Simulation summary

[DFT-PBE] YGa2AlN4 (No. 156): orientationally averaged effective hole mass (harmonic average) = 0.860 mₑ